Calculated properties

Task: estimate the PBEsol ΔSCF on r²SCAN+rVV10 geometries result for a surface Ga atom (bonded to 4 O, and to N of the adsorbate; 1.0 Å below the adsorbate-free surface's top heavy atom; one of 2 alike) beside intact adsorbed In(NMe2)3 on a-InGaZnO4 with OH coverage of 6.9 nm⁻² (θ = 0.86 nm⁻²) (remark: its lab check passed, but had no case like this; one small patch, and a learned potential made the glass; the surface is metastable, as it has a lower form; its calibration, in a metal, may not carry over).
Answer: Ga 2p3/2 core ionization energy (relative to the vacuum level of the surface with no adsorbate, calibrated using one experimental peak) 1121.75 eV

Q: What does PBEsol ΔSCF on r²SCAN+rVV10 geometries give for a surface Ga atom (bonded to 3 O, and to C of the adsorbate; 0.1 Å above the adsorbate-free surface's top heavy atom; one of 2 alike) beside reacted AlEt3 (split into C4H10Al (on Ga and O) and C2H5 (on Ga)) on clean (010) surface of β-Ga2O3 (θ = 0.73 nm⁻²) (remark: its lab check passed, but had no case like this; the surface is metastable, as it has a lower form; its calibration, in a metal, may not carry over; other products may be lower)?
A: The Ga 2p3/2 core ionization energy (relative to the vacuum level of the surface with no adsorbate, calibrated using one experimental peak) is 1122.65 eV.